Computed values

Cr2Mg28BiCaO32 (#8) by HSE06 hybrid DFT => calculated band gap 1.3 eV
Pt6MnHf (#123) by r2SCAN meta-GGA => energy of the cheapest swap of two unlike atoms 0.24 eV
Na2GeTeO6 (#163) by r2SCAN meta-GGA => depth of the self-trapped electron's level 1.83 eV, electron self-trapping energy 0.39 eV
Bi3Ba (#12) by r2SCAN meta-GGA => energy of the cheapest swap of two unlike atoms 1.48 eV
calcium carbonate (#2) by r2SCAN meta-GGA => electronic permittivity by r2SCAN 2.68; vs experiment: CaCO3 (calcite, R-3c): electronic permittivity = 2.182 (along c, extrapolated from visible refractive index, refractive index dispersion)
CsCl-type PdSc, (1 1 0) surface by r2SCAN meta-GGA => work function 3.6 eV
NiCoSi4 (#166) by r2SCAN meta-GGA => density 5.04 g/cm³, energy above competing phases -10 meV/atom, cohesive energy 5.09 eV/atom, states at Fermi level 0.17 per eV per atom
Cr3AlC2 MAX phase (P63/mmc), no spin by r2SCAN meta-GGA => density 5.64 g/cm³, cohesive energy 4.83 eV/atom, states at Fermi level 1.203 per eV per atom
Mg2ZnO3 (P-3m1) by r2SCAN meta-GGA => density 4.77 g/cm³, energy above competing phases 33 meV/atom, cohesive energy 4.73 eV/atom
AlInCu2Se2S2 (#1) by r²SCAN+rVV10 => volume 21 Å³/atom
ordered Hg0.75Cd0.25Te (#215) by r²SCANh => calculated least direct gap 0.34 eV, density 7.24 g/cm³, energy above competing phases 3 meV/atom
Ca16NiSi7O32 (Cm) by r2SCAN meta-GGA => density 3.03 g/cm³, cohesive energy 6.06 eV/atom
zinc silicate phase IV, F interstitial by the study of a defect (r²SCAN, against HSE06's band edges, with one trapped carrier's self-interaction removed) => defect's formation energy in mid-gap, under the growth that favours it 2.04 eV, interstitial's formation energy in mid-gap, from its element -0.76 eV
Ti3P-type Ta3Ge by r²SCAN+rVV10 => energy of formation -0.3 eV/atom
YSi3 (#63) by r2SCAN meta-GGA => bulk modulus 91 GPa
La4Ti3O12 (R-3), (0001) surface by r²SCAN+U => adsorption energy of H on an anion 0.47 eV
1T-PtSe2 (P-3m1) by r²SCAN+D4 => bulk modulus 42 GPa
CuYSb2 (#129) by r2SCAN meta-GGA => shear modulus 29 GPa, Young's modulus 77 GPa
SnY2Se (#141) by RPBE => adsorption energy of H by RPBE 0.14 eV
Sc3S (#63), (0 2 3) surface by r²SCAN+rVV10 => surface energy 1.3 J/m2
Co4FeTh (#187), (30-31) surface by r2SCAN meta-GGA => surface energy 2.0 J/m2
InCu2BSe4 (#82) by r2SCAN meta-GGA => volume 21 Å³/atom
CdAg5Li6 (#12), (1 0 -1) surface by the study of adsorption in HSE06 (starting from r²SCAN's structures) => adsorption energy of S by HSE06 -1.50 eV
AlCdCuS3 (#8) by the study of doping limits (r²SCAN, against HSE06's band edges) => n-type doping limit below the conduction-band bottom 0.53 eV, p-type doping limit above the valence-band top -0.06 eV, higher doping limit 0.53 eV